{"formula": "rhombohedral LaAlO3", "case": "H(i)–N(O) pair", "xc": "DFT-HSE06", "magnetic moment (q = +5) [Bohr magnetons]": 1, "magnetic moment (q = +4) [Bohr magnetons]": 0, "magnetic moment (q = 0) [Bohr magnetons]": 0, "magnetic moment (q = -2) [Bohr magnetons]": 0}
{"formula": "B2 YMg(111) surface", "sg": "Pm-3m, No. 221", "case": "half a layer of Mg termination above Y", "xc": "DFT-r2SCAN", "outward displacement of the outermost Mg atoms relative to the slab centre [Å]": -0.27}